Ba$_8$Zr$_3$Ta$_4$O$_{24}$ [#139] by r2SCAN meta-GGA -> shear modulus μ 88 GPa, Young modulus 221 GPa
Ge2TeSe [R3m] by r2SCAN+rVV10 -> shear modulus μ 27 GPa, Young modulus 65 GPa
CdSnF$_4$ [#15] by DFT (PBEsol) -> shear modulus μ 19 GPa, Young modulus 49 GPa
YGe3 [Cmcm] by DFT-LDA -> shear modulus μ 61 GPa, Young modulus 148 GPa
Ca$_3$Y$_2$Si$_3$O$_{12}$ [#230] by r2SCAN meta-GGA -> shear modulus μ 59 GPa, Young modulus 153 GPa
Ga2P2HCl [Pmn21] by r2SCAN+rVV10 -> shear modulus μ 15 GPa, Young modulus 40 GPa
BaMg$_{20}$B$_{32}$ [#191] by r2SCAN meta-GGA -> shear modulus μ 87 GPa, Young modulus 204 GPa
ThMnAsN [#129] by r2SCAN meta-GGA -> shear modulus μ 47 GPa, Young modulus 118 GPa
CaFeO$_2$ [#166] by r2SCAN meta-GGA -> shear modulus μ 59 GPa, Young modulus 155 GPa
CuZnGaSi$_3$S$_3$ [#12] by r2SCAN+rVV10 -> shear modulus μ 40 GPa, Young modulus 103 GPa
Zr$_4$BN$_3$ [#221] by r2SCAN meta-GGA -> shear modulus μ 160 GPa, Young modulus 390 GPa
Ba$_4$IrO$_6$ [#167] by r2SCAN+rVV10 -> shear modulus μ 40 GPa, Young modulus 106 GPa